First-principles data

According to r2SCAN, bridgmanite (MgSiO3) (Pnma) has a shear modulus of 177 GPa and an elastic modulus of 432 GPa. Measurements on it find a shear modulus of 184.2 GPa (perovskite (GdFeO3 type), Hill average). Measurements on MgSiO3 (phase not stated) find a Young's modulus of 90 GPa (ceramic). At the HSE06 level, In17 Mo3 O36 Sb1 (P1) shows a ΔH_f of -1.62 eV per atom. According to r²SCAN+rVV10, Ag (Fm-3m) has a ΔH_f of 0.00 eV per atom. At the r2SCAN level, La2 Pt3 Si1 (Pmm2) (face: (1 0 1)) shows an area-averaged γ of the equilibrium crystal shape (ECS) of 1.06 J m-2, a Wulff shape flatness of 1.15, a particle elongation (Gibbs–Wulff construction) of 1.03, an ECS sphericity of 0.92, an energy of formation for a particle 5 nanometres in size of -1.012 eV per atom and a relative area of the {101} form in the equilibrium morphology of 3 %. At the r2SCAN level, the (20-3) surface of Tl4ThTe4 (C2/m) shows a specific surface energy of 0.11 J m-2. At the r²SCAN+rVV10 level, In1 Mo3 Te3 (P63/m) shows a bulk modulus B of 42 GPa. At the r2SCAN level, Sc2 Se3 (Fddd) shows a net magnetic moment μ of 0.00 μ_B/atom. According to LDA, a Ge7 Ti4 Zn1(001) slab (I-4m2) has a specific surface energy of 1.49 J m-2. At the PET-MAD, on structures that it relaxed and DFT didn't level, a Co3 Hf1 Si2(11-3) slab (C2/m) (remark: on (11−3), next to Co and Hf) shows a H2O dissociation final-state energy E_FS (adjacent fragments, ML potential energies and geometries) of -1.95 eV. At the r²SCAN, harmonic level, ScZrN2 (P4/mmm) shows a lowest zone-center optical phonon frequency from r2SCAN (imaginary modes shown as negative) of 246 1/cm, a highest q = 0 phonon frequency from the analytic part of the r2SCAN dynamical matrix of 502 1/cm, a lowest r2SCAN vibrational frequency among modes that double the unit cell (negative for an imaginary mode) of 152 1/cm, a most negative vibrational frequency with the r2SCAN meta-GGA (0 if all frequencies are real) of 0 1/cm, a maximum phonon energy ħω_max (r²SCAN) of 589 1/cm and an average phonon frequency ⟨ω⟩ calculated with r2SCAN of 364 1/cm. At the r²SCAN+rVV10 level, a N1 Zr2(221) slab (P42/mnm) shows a vacuum work function of 3.24 eV. According to r²SCAN+D4, O6 Sc2 Te1 (P321) has a theoretical bandgap of 3.75 eV.